Simulation summary

1. amorphous multicomponent oxide with In, Ga and Zn cations in a mole ratio of 1:1:2, 18 Ga atoms, defect-free, melt-quenched sample 6: r2SCAN meta-GGA (remark: not checked against measurements; a learned potential made the glass) standard deviation over atoms of the initial-state Ga 1s shift 0.32 eV, lowest initial-state Ga 1s binding-energy shift (relative to their mean) -0.49 eV, highest initial-state Ga 1s binding-energy shift (relative to their mean) 0.80 eV